DFT results

transition-state theory on RPBE//r2SCAN+rVV10 run on α-cristobalite SiO2(101) with 4.9 single silanols per nm², reaction Ga-O-H* + ZrCl4 → Ga-O-ZrCl3* + HCl (next cycle's ligand exchange; following O-H* + GaMe3 → O-GaMe2* + CH4 and then O-GaMe2* + H2O → O-GaMe(OH)* + CH4 and then O-GaMe(OH)* + H2O → O-Ga(OH)2* + CH4; the grafted Ga is bonded to one O and one OH of the surface), 1.63 nm² cell (remark: r2SCAN+rVV10 missed its lab check on barriers; the starting surface has a lower form) finished: log10(k_f/s⁻¹) at 100 °C starting from the adsorbed pre-reaction complex = 2.6, log10(k_f/s⁻¹) at 200 °C starting from the adsorbed pre-reaction complex = 4.9, log10(k_f/s⁻¹) at 300 °C starting from the adsorbed pre-reaction complex = 6.3, log10(k_f/s⁻¹) at 400 °C starting from the adsorbed pre-reaction complex = 7.4